{"compound": "Sc6Ir5Sn", "space_group": "Immm, #71", "method": "DFT-r2SCAN", "interband part of Im ε(ω) at a photon energy of 0.5 eV": 85, "interband part of Im ε(ω) at a photon energy of 0.75 eV": 103, "interband part of Im ε(ω) at a photon energy of 1 eV": 54, "interband part of Im ε(ω) at a photon energy of 1.25 eV": 27, "interband part of Im ε(ω) at a photon energy of 1.5 eV": 18, "interband part of Im ε(ω) at a photon energy of 2 eV": 9.3}
{"compound": "Ac2IrTe", "space_group": "R-3m, #166", "method": "r2SCAN+rVV10", "interband part of Im ε(ω) at a photon energy of 0.5 eV": 1.1, "interband part of Im ε(ω) at a photon energy of 0.75 eV": 2.5, "interband part of Im ε(ω) at a photon energy of 1 eV": 4.2, "interband part of Im ε(ω) at a photon energy of 1.25 eV": 4.1, "interband part of Im ε(ω) at a photon energy of 1.5 eV": 4.1, "interband part of Im ε(ω) at a photon energy of 2 eV": 12}
{"compound": "LaNiAs", "space_group": "I41md, #109", "method": "DFT-r2SCAN", "interband part of Im ε(ω) at a photon energy of 3 eV": 8.2, "interband part of Im ε(ω) at a photon energy of 5 eV": 8.6}
{"compound": "Y6SiP2Se3", "space_group": "C2/m, #12", "method": "DFT-r2SCAN", "interband part of Im ε(ω) at a photon energy of 3 eV": 6.7, "interband part of Im ε(ω) at a photon energy of 5 eV": 7.1}
{"compound": "LaSc2Ir9", "space_group": "R-3m, #166", "method": "DFT-r2SCAN", "interband part of Im ε(ω) at a photon energy of 0.5 eV": 112, "interband part of Im ε(ω) at a photon energy of 0.75 eV": 68, "interband part of Im ε(ω) at a photon energy of 1 eV": 63, "interband part of Im ε(ω) at a photon energy of 1.25 eV": 57, "interband part of Im ε(ω) at a photon energy of 1.5 eV": 46, "interband part of Im ε(ω) at a photon energy of 2 eV": 33}
{"compound": "LaHfTiIr2", "space_group": "I-4m2, #119", "method": "DFT-r2SCAN", "interband part of Im ε(ω) at a photon energy of 3 eV": 14, "interband part of Im ε(ω) at a photon energy of 5 eV": 12}
{"compound": "Zr2BS", "space_group": "P63/mmc", "method": "DFT-r2SCAN", "interband part of Im ε(ω) at a photon energy of 3 eV": 11, "interband part of Im ε(ω) at a photon energy of 5 eV": 8.5}
{"compound": "Cu3AuAl2", "space_group": "C2/m", "method": "DFT-r2SCAN", "interband part of Im ε(ω) at a photon energy of 3 eV": 12, "interband part of Im ε(ω) at a photon energy of 5 eV": 6.3}
{"compound": "Sc2ZrSe", "space_group": "Cmcm", "method": "DFT-r2SCAN", "interband part of Im ε(ω) at a photon energy of 3 eV": 11, "interband part of Im ε(ω) at a photon energy of 5 eV": 6.9}
{"compound": "LaNiCuIn2", "space_group": "P4/nmm", "method": "DFT-r2SCAN", "interband part of Im ε(ω) at a photon energy of 0.5 eV": 59, "interband part of Im ε(ω) at a photon energy of 0.75 eV": 39, "interband part of Im ε(ω) at a photon energy of 1 eV": 32, "interband part of Im ε(ω) at a photon energy of 1.25 eV": 22, "interband part of Im ε(ω) at a photon energy of 1.5 eV": 16, "interband part of Im ε(ω) at a photon energy of 2 eV": 13}
{"compound": "Li4AgGaAl2", "space_group": "P-4m2, #115", "method": "DFT-r2SCAN", "interband part of Im ε(ω) at a photon energy of 3 eV": 20, "interband part of Im ε(ω) at a photon energy of 5 eV": 4.2}
{"compound": "Th6Si2PTe3", "space_group": "C2/m", "method": "r2SCAN+rVV10", "interband part of Im ε(ω) at a photon energy of 3 eV": 9.5, "interband part of Im ε(ω) at a photon energy of 5 eV": 12}
{"compound": "MgAg8Au2", "space_group": "C2/m, #12", "method": "DFT-r2SCAN", "interband part of Im ε(ω) at a photon energy of 3 eV": 3.2, "interband part of Im ε(ω) at a photon energy of 5 eV": 3.9}
{"compound": "SrMg4Pd", "space_group": "Pmma, #51", "method": "DFT-r2SCAN", "interband part of Im ε(ω) at a photon energy of 3 eV": 4.2, "interband part of Im ε(ω) at a photon energy of 5 eV": 2.3}
{"compound": "Mg3ZnAl12", "space_group": "P4/mmm, #123", "method": "DFT-r2SCAN", "interband part of Im ε(ω) at a photon energy of 0.5 eV": 143, "interband part of Im ε(ω) at a photon energy of 0.75 eV": 94, "interband part of Im ε(ω) at a photon energy of 1 eV": 57, "interband part of Im ε(ω) at a photon energy of 1.25 eV": 37, "interband part of Im ε(ω) at a photon energy of 1.5 eV": 27, "interband part of Im ε(ω) at a photon energy of 2 eV": 35}
{"compound": "Ti2AgAu", "space_group": "P4mm", "method": "DFT-r2SCAN", "interband part of Im ε(ω) at a photon energy of 3 eV": 17, "interband part of Im ε(ω) at a photon energy of 5 eV": 13}
{"compound": "YHf2Ga4", "space_group": "I4/mmm, #139", "method": "DFT-r2SCAN", "interband part of Im ε(ω) at a photon energy of 3 eV": 14, "interband part of Im ε(ω) at a photon energy of 5 eV": 9.3}
{"compound": "ZnIn3Ga3Ge2", "space_group": "P-62m", "method": "DFT-r2SCAN", "interband part of Im ε(ω) at a photon energy of 0.5 eV": 163, "interband part of Im ε(ω) at a photon energy of 0.75 eV": 96, "interband part of Im ε(ω) at a photon energy of 1 eV": 99, "interband part of Im ε(ω) at a photon energy of 1.25 eV": 74, "interband part of Im ε(ω) at a photon energy of 1.5 eV": 59, "interband part of Im ε(ω) at a photon energy of 2 eV": 37}
{"compound": "V4AuC2As", "space_group": "P-6m2, #187", "method": "DFT-r2SCAN", "interband part of Im ε(ω) at a photon energy of 3 eV": 9.2, "interband part of Im ε(ω) at a photon energy of 5 eV": 14}
{"compound": "ScNi3Si2", "space_group": "P6/mmm, #191", "method": "DFT-r2SCAN", "interband part of Im ε(ω) at a photon energy of 0.5 eV": 26, "interband part of Im ε(ω) at a photon energy of 0.75 eV": 30, "interband part of Im ε(ω) at a photon energy of 1 eV": 30, "interband part of Im ε(ω) at a photon energy of 1.25 eV": 20, "interband part of Im ε(ω) at a photon energy of 1.5 eV": 17, "interband part of Im ε(ω) at a photon energy of 2 eV": 13}
{"compound": "Pd5SiSb", "space_group": "P4/mmm, #123", "method": "DFT-r2SCAN", "interband part of Im ε(ω) at a photon energy of 3 eV": 12, "interband part of Im ε(ω) at a photon energy of 5 eV": 6.4}
{"compound": "LaRu2Zn2C", "space_group": "P4/mmm, #123", "method": "DFT-r2SCAN", "interband part of Im ε(ω) at a photon energy of 3 eV": 11, "interband part of Im ε(ω) at a photon energy of 5 eV": 5.8}
{"compound": "La2CoGe", "space_group": "P21/m, #11", "method": "DFT-r2SCAN", "interband part of Im ε(ω) at a photon energy of 3 eV": 13, "interband part of Im ε(ω) at a photon energy of 5 eV": 7.0}
{"compound": "SrPt2Si", "space_group": "P6222, #180", "method": "DFT-r2SCAN", "interband part of Im ε(ω) at a photon energy of 0.5 eV": 34, "interband part of Im ε(ω) at a photon energy of 0.75 eV": 28, "interband part of Im ε(ω) at a photon energy of 1 eV": 25, "interband part of Im ε(ω) at a photon energy of 1.25 eV": 23, "interband part of Im ε(ω) at a photon energy of 1.5 eV": 19, "interband part of Im ε(ω) at a photon energy of 2 eV": 10}